Simulation summary

TiRuIrSn [I-4m2], Al substituting for Sn, 1 in 8; vdW-DF2 (remark: doubtful: it includes the strain energy of another functional's geometry); substitution energy: -2.04 eV
cubic intermetallic ZrNbV₄ [F4̄3m], Hf at the Zr position, 1 of 4 replaced; mBEEF (remark: doubtful: the pseudopotential, basis or grid may have caused an error); substitution energy: -0.16 eV
tetragonal intermetallic Zr₃NbCu₂ [P4/mmm], Ta at the Nb position, 1 of 4 replaced; r²SCAN; substitution energy: 0.02 eV
trigonal Y₉In₃N₂ (yttrium indium nitride) [P3̄m1], Fe at the In position (site 2 of 2), 1 of 6 replaced; PET-OMat-S (machine-learned potential); substitution energy: 2.64 eV
D022 Al₃Nb, Ni at the Al position (site 1 of 2), 1 of 27 replaced; r²SCAN; substitution energy: 1.28 eV
monoclinic As₆Ga₅In₂P [Cm], Si at the As position (site 1 of 6), 1 of 18 replaced; r²SCAN (remark: doubtful); substitution energy: 1.50 eV
rhombohedral BaOsF₆ (barium osmium fluoride) [R3̄m], Pb at the Ba position, 1 of 4 replaced; PET-OMat-S (machine-learned potential); substitution energy: 5.12 eV
La3Se4 [I-43d], Br substituting for Se, 1 in 16; GGA-PBEsol; substitution energy: 0.70 eV
orthorhombic GaInNSb [Pmn2₁], O at the N position, 1 of 8 replaced; HSE06 (remark: doubtful: it includes the strain energy of another functional's geometry); substitution energy: -1.95 eV
rhombohedral ClF₆Na₃Sn₂ [R3̄c], Pb at the Sn position, 1 of 4 replaced; HSE06 (remark: doubtful: it includes the strain energy of another functional's geometry); substitution energy: 0.03 eV
rhombohedral intermetallic Mg₅Al₉ [R3̄m], Zn at the Al position (site 1 of 3), 1 of 36 replaced; HSE06; substitution energy: -0.14 eV
tetragonal YC2 [I4/mmm], Br substituting for C, 1 in 16; MACE-MPA-0 (machine-learned potential); substitution energy: 2.58 eV